Computed values

r²SCAN with HSE06 band edges predicts that tantalum on the carbon site in Si2CN4 (silicon carbodiimide nitride) (Aea2, #41) (Δμ_Ta = -3.38 eV, Δμ_C = 0 eV, relative to the elemental phases) (remark: the host itself is unstable; the chemical potentials are unsure; not converged with the cell's size; not checked against measurements) has a formation energy with Fermi level at valence band top (charge +2) of 0.87 eV, a formation energy with Fermi level at valence band top (charge +1) of 1.67 eV, a formation energy with Fermi level at valence band top (charge 0) of 4.83 eV, a formation energy with Fermi level at valence band top (charge -1) of 8.09 eV, a formation energy with Fermi level at valence band top (charge -2) of 12.42 eV and a formation energy with Fermi level in mid gap of 4.56 eV.
r²SCAN+rVV10 with HSE06 band edges predicts that carbon on the bismuth site in BiSbTe3 (P2/m, #10) (ordered alloy, at the chemical-potential limit that minimizes the defect formation energy, μ_C = 0 eV and μ_Bi = -0.67 eV referenced to the elements) (remark: an unsure finite-size correction; not checked against measurements) has a formation energy with Fermi level at valence band top (charge +1) of 3.72 eV, a formation energy with Fermi level at valence band top (charge 0) of 3.98 eV, a formation energy with Fermi level at valence band top (charge -1) of 4.41 eV and a formation energy with Fermi level in mid gap of 3.98 eV.
r²SCAN with HSE06 band edges gives an iron interstitial defect in Ga3AlP4 (gallium aluminum phosphide) (P-43m, #215) (atomically ordered alloy, growth limit most favourable to defect formation, iron chemical potential of -0.09 eV measured from the element) (remark: a lower state may be missing; not checked against measurements) a formation energy with Fermi level at valence band top (charge +2) of 0.83 eV, a formation energy with Fermi level at valence band top (charge +1) of 1.28 eV, a formation energy with Fermi level at valence band top (charge 0) of 2.70 eV, a formation energy with Fermi level at valence band top (charge -1) of 5.14 eV and a formation energy with Fermi level in mid gap of 2.42 eV.
r²SCAN with HSE06 band edges gives K on Sc's site in cubic Sc2O3 (Ia-3) (on the 8a site with 6 O neighbours at a mean 2.12 Å, in the growth that favours it most, with chemical potentials relative to the elements of -1.91 eV for K and -8.01 eV for Sc) (remark: not converged with the cell's size; not checked against measurements) a formation energy with Fermi level at valence band top (charge -2) of 6.96 eV and a formation energy with Fermi level in mid gap of 1.26 eV.
r²SCAN+rVV10 with HSE06 band edges gives barium on the molybdenum site in 2H-molybdenum(IV) selenide (P63/mmc, #194) (under the most favourable growth conditions for the dopant, Δμ_Ba = -4.64 eV and Δμ_Mo = -1.99 eV relative to the elemental phases) (remark: not converged with the cell's size; not checked against measurements) a formation energy with Fermi level at valence band top (charge 0) of 7.65 eV.
HSE06 predicts that iridium on the lanthanum site in hexagonal lanthanum(III) oxide (P-3m1, #164) (μi = μi(pure element) for every species) (remark: a hybrid suits this metal reservoir poorly; not checked against measurements) has a formation energy with Fermi level at valence band top (charge -1) of 11.10 eV, a formation energy with Fermi level at valence band top (charge -2) of 14.25 eV and a formation energy with Fermi level at valence band top (charge -4) of 22.42 eV.
r²SCAN with HSE06 band edges gives niobium on the zinc site in Zn4SeS3 (P-43m, #215) (ordered alloy, at the chemical-potential limit that minimizes the defect formation energy, μ_Nb = -0.54 eV and μ_Zn = -0.09 eV referenced to the elements) (remark: not checked against measurements) a formation energy with Fermi level at valence band top (charge +2) of -0.41 eV, a formation energy with Fermi level at valence band top (charge +1) of 0.34 eV, a formation energy with Fermi level at valence band top (charge 0) of 2.87 eV, a formation energy with Fermi level at valence band top (charge -1) of 5.91 eV, a formation energy with Fermi level at valence band top (charge -2) of 9.20 eV and a formation energy with Fermi level in mid gap of 1.86 eV.
r²SCAN+rVV10 with HSE06 band edges predicts that carbon on the selenium site in cristobalite-like germanium(IV) selenide (I-42d, #122) (under the most favourable growth conditions for the dopant, Δμ_C = 0 eV and Δμ_Se = -0.42 eV relative to the elemental phases) (remark: not checked against measurements) has a formation energy with Fermi level at valence band top (charge +2) of 3.35 eV and a formation energy with Fermi level at valence band top (charge +1) of 3.50 eV.
r²SCAN with HSE06 band edges predicts that a nickel interstitial defect in InAl3P4 (indium aluminum phosphide) (P-43m, #215) (atomically ordered alloy, growth limit most favourable to defect formation, nickel chemical potential of -0.47 eV measured from the element) (remark: a lower state may be missing; the defect may not keep this charge in a larger cell; not checked against measurements) has a formation energy with Fermi level at valence band top (charge -1) of 4.30 eV.
r²SCAN with HSE06 band edges gives a manganese interstitial defect in Al7BN8 (Cm, #8) (atomically ordered alloy, growth limit most favourable to defect formation, manganese chemical potential of -0.09 eV measured from the element) (remark: a lower state may be missing; the host itself is unstable; the chemical potentials are unsure; not checked against measurements) a formation energy with Fermi level at valence band top (charge +2) of -1.84 eV, a formation energy with Fermi level at valence band top (charge +1) of -0.07 eV, a formation energy with Fermi level at valence band top (charge 0) of 3.49 eV, a formation energy with Fermi level at valence band top (charge -1) of 6.83 eV, a formation energy with Fermi level at valence band top (charge -2) of 12.04 eV and a formation energy with Fermi level at valence band top (charge -3) of 17.49 eV.
r²SCAN with HSE06 band edges gives lithium on the silicon site in ZrSiO4 (zirconium orthosilicate) (I41/amd, #141) (under the most favourable growth conditions for the dopant, Δμ_Li = -3 eV and Δμ_Si = -7.11 eV relative to the elemental phases) (remark: an unsure finite-size correction; not checked against measurements) a formation energy with Fermi level at valence band top (charge -3) of 11.71 eV and a formation energy with Fermi level in mid gap of 2.04 eV.
r²SCAN with HSE06 band edges gives cadmium on the aluminum site in YAl3N4 (yttrium aluminum nitride) (Cm, #8) (ordered alloy, substitution at a 2a site surrounded by 4 nitrogen atoms on average 1.96 Å away, grown to best favour this substitution, with cadmium and aluminum chemical potentials of 0 and -2.23 eV referenced to the pure elements) (remark: the host itself is unstable; the chemical potentials are unsure; not converged with the cell's size; not checked against measurements) a formation energy with Fermi level at valence band top (charge -1) of 3.05 eV and a formation energy with Fermi level in mid gap of 1.19 eV.